DFT results

orthorhombic WMoSe4 [#35] by PBEsol+DMFT → max. long-lived d moment (PM state) 0.000 μB, largest equal-time local magnetic moment of any d shell 1.751 μB
Ag7Ni2 [I4/mmm], started as I4/mmm by SOGGA11 → electronic DOS in a window of about ±0.2 eV centered on the Fermi energy 0.725 states/eV per atom